Simulation summary

| compound | symmetry | system | method | remark | result |
|---|---|---|---|---|---|
| dried a-SiO2 slab with a free OH coverage of 1.4 nm⁻² and strained Si exposed at the surface | - | C atom (bonded to 3 H and Al; one of 2 alike) of intact adsorbed AlMe3, surface concentration Γ = 0.69 nm⁻² | HSE06 ΔSCF on r²SCAN+rVV10 geometries | not checked against measurements; one small patch, and a learned potential made the glass; the surface is metastable, as it has a lower form; partly dissociated, with a bond stretched by over 18%; at best metastable, as a reacted form is lower | C 1s core-level shift (CLS) referenced to C coordinated by 3 H and Al in the free AlMe3 molecule 0.24 eV |
| pristine molybdenum (110) substrate | - | C atom (in C5H4; bonded to 2 C, and to 2 Mo of the surface) of the adsorbed product of the step C5H5* → C5H4* + H* (earlier: Cp is adsorbed alone), surface concentration Γ = 0.89 nm⁻² | PBEsol ΔSCF on r²SCAN+rVV10 geometries | not checked against measurements; the product may have lower forms | core-level C 1s binding-energy shift (relative to C bonded to H and 2 C in gaseous CpH, 1.35 and 1.46 Å from its heavy neighbours, after adding the adsorbate-free surface's work function) -1.58 eV |
| hydroxylated monoclinic HfO2 (-111) facet with 2.3 terminal OH and 2.3 μ-OH groups per nm² | - | C atom (in C8H11O2Si; bonded to H and 2 C; one of 5 alike) of the adsorbed product of the step O-H* + SiPh(OMe)3 → O-SiPh(OMe)2* + MeOH, surface concentration Γ = 0.76 nm⁻² | HSE06 ΔSCF on r²SCAN+rVV10 geometries | not checked against measurements; the product may have lower forms | core-level C 1s binding-energy shift (relative to C bonded to H and 2 C in gaseous SiPh(OMe)3, 1.39 and 1.40 Å from its heavy neighbours) -0.52 eV |
| bare (0001) face of beta-Si3N4 | - | C atom (bonded to 3 H and C; C-C 1.48 Å) of intact adsorbed acetylacetone (enol), surface concentration Γ = 0.67 nm⁻² | r²SCAN ΔSCF on r²SCAN+rVV10 geometries | not checked against measurements; the surface is metastable, as it has a lower form; at best metastable, as a reacted form is lower | ΔEB(C 1s) relative to C bound to 3 H and C (non-H neighbor at 1.50 Å) in the free Hacac molecule 0.73 eV; initial-state part of the C 1s shift (relative to C bonded to 3 H and C in gaseous Hacac, 1.50 Å from its heavy neighbour) 1.77 eV; final-state (screening) part of the C 1s shift (relative to C bonded to 3 H and C in gaseous Hacac, 1.50 Å from its heavy neighbour) -1.04 eV |
| zinc-blende SiGe | F-43m | C on Si's site, an ordered alloy, charge 0, atom: C with 4 Ge at 2.10 Å, part of the defect | r²SCAN ΔSCF | such values missed their lab check; metastable, as the same atoms form a lower defect; one k-point can split like atoms by about 0.3 eV | ΔEB(C 1s) relative to C_i (q = 0) 2.38 eV; initial-state contribution to the C 1s core-level shift relative to interstitial C in charge state 0 2.64 eV; final-state screening term in ΔEB(C 1s) relative to C_i(q = 0) -0.26 eV |
| pristine cobalt (0001) substrate | - | C atom (bonded to O and Mo, and to 2 Co of the surface) of intact adsorbed Mo(CO)6, surface concentration Γ = 1.19 nm⁻² | RPBE ΔSCF on r²SCAN+rVV10 geometries | not checked against measurements; at best metastable, as a reacted form is lower | chemical shift ΔEb of the C 1s photoelectron line after adding the work function of the surface without adsorbates, taking C attached to O and Mo in gas-phase Mo hexacarbonyl as zero -2.69 eV |
| alpha-Al2O3 | No. 167 | O_i–C_Al pair, charge -1, atom: C with 3 O at 1.17 to 1.41 Å, part of the defect | HSE06 ΔSCF on r²SCAN geometries | such values missed their lab check | ΔEB(C 1s) relative to C_Al (q = +1) -3.04 eV |
| pristine ruthenium (0001) substrate | - | C atom (bonded to 3 H and N; one of 2 alike) of intact adsorbed SiMe3(NMe2), surface concentration Γ = 0.99 nm⁻² | PBEsol ΔSCF on r²SCAN+rVV10 geometries | not checked against measurements | C 1s BE shift from C attached to 3 H and one N in TMSDMA vapor, after addition of the adsorbate-free substrate's work function -0.58 eV |
| bare Si(100) p(2×2) surface with tilted dimers | - | C atom (bonded to H and 2 C, and to Si of the surface; one of 2 alike) of intact adsorbed aniline, surface concentration Γ = 0.85 nm⁻² | HSE06 ΔSCF on r²SCAN+rVV10 geometries | not checked against measurements | core-level C 1s binding-energy shift (relative to C bonded to H and 2 C in gaseous aniline, 1.39 and 1.39 Å from its heavy neighbours) -0.36 eV |
| clean RuAl(110) | - | C atom (bonded to 3 H and Si; one of 4 alike) of intact adsorbed SiMe4, surface concentration Γ = 1.00 nm⁻² | PBEsol ΔSCF on r²SCAN+rVV10 geometries | not checked against measurements; the hole is probably overscreened in this small cell; a charge-transfer final state, so the main line may lie higher | core-level C 1s binding-energy shift (relative to C bonded to 3 H and Si in gaseous SiMe4, after adding the adsorbate-free surface's work function) -0.16 eV |
| clean NiAl(110) | - | C atom (in a molecule with no bond to the surface; bonded to 3 H and C; one of 2 alike) of intact adsorbed Ru(EtCp)2, surface concentration Γ = 1.08 nm⁻² | PBEsol ΔSCF on r²SCAN+rVV10 geometries | not checked against measurements; the hole is probably overscreened in this small cell | core-level C 1s binding-energy shift (relative to C bonded to 3 H and C in gaseous Ru(EtCp)2, after adding the adsorbate-free surface's work function) -0.92 eV |
| clean CoSi2(111) surface with Si–Co–Si trilayer termination | - | C atom (in C4H12NSi; bonded to 3 H and C; one of 2 alike) of reacted SiH3(NEt2) (split into C4H12NSi (on Co and Si) and H (on Co and Si)), surface concentration Γ = 0.91 nm⁻² | PBEsol ΔSCF on r²SCAN+rVV10 geometries | not checked against measurements; other products may be lower | core-level C 1s binding-energy shift (relative to C bonded to 3 H and C in gaseous SiH3(NEt2), after adding the adsorbate-free surface's work function) -0.60 eV |
| Ir(111)-(2×2) with 0.25 ML of O in fcc sites | - | C atom (in C2F3O2; bonded to 2 O and C) of reacted CF3COOH (split into C2F3O2 (on Ir) and H (on O)), surface concentration Γ = 0.98 nm⁻² | r²SCAN ΔSCF on r²SCAN+rVV10 geometries | not checked against measurements; other products may be lower | C 1s binding energy shift with respect to C bound to 2 O and another C in gaseous CF3COOH (adsorbate-free surface's work function added) -3.29 eV; C 1s core-level shift in the initial-state approximation (referenced to C bonded to 2 O and C in gas-phase CF3COOH, with the pre-adsorption work function added) 0.60 eV; final-state contribution to the C 1s core-level shift relative to C bonded to 2 O and C in gas-phase CF3COOH after adding the work function of the adsorbate-free surface -3.89 eV |
| pristine tungsten (110) substrate | - | C atom (in C3H7Si; bonded to 2 H and 2 C) of reacted Si(nPr)Cl3 (split into C3H7Si (on W) and 3 × Cl (on W)), surface concentration Γ = 0.88 nm⁻² | r²SCAN ΔSCF on r²SCAN+rVV10 geometries | not checked against measurements; other products may be lower; a charge-transfer final state, so the main line may lie higher | core-level C 1s binding-energy shift (relative to C bonded to 2 H and 2 C in gaseous Si(nPr)Cl3, after adding the adsorbate-free surface's work function) -1.28 eV; final-state (screening) part of the C 1s shift (relative to C bonded to 2 H and 2 C in gaseous Si(nPr)Cl3, after adding the adsorbate-free surface's work function) -1.64 eV |
| InGaZnO4 (amorphous, bare surface) | - | C atom (bonded to 3 H and Si; C-Si 1.86 Å; one of 5 alike) of intact adsorbed SiMe3(NHSiMe3), surface concentration Γ = 0.86 nm⁻² | HSE06 ΔSCF on r²SCAN+rVV10 geometries | not checked against measurements; one small patch, and a learned potential made the glass; a bond of the surface opens | core-level C 1s binding-energy shift (relative to C bonded to 3 H and Si in gaseous SiMe3(NHSiMe3)) 0.35 eV |
| ordered Hf0.5Zr0.5O2 | No. 7 | C_O–C_O pair, polar orthorhombic phase, Hf and Zr in alternate (001) planes, charge -2, on the O site with 2 Hf at 2.12 to 2.24 Å and 2 Zr at 2.15 to 2.26 Å and the O site with 2 Zr at 2.03 to 2.16 Å and 1 Hf at 2.13 Å, atom: C with 1 C at 1.52 Å, 2 Hf at 2.15 to 2.24 Å and 2 Zr at 2.16 to 2.29 Å, part of the defect | PBEsol ΔSCF on r²SCAN geometries | such values missed their lab check | ΔEB(C 1s) relative to C_O (q = -2) 1.50 eV |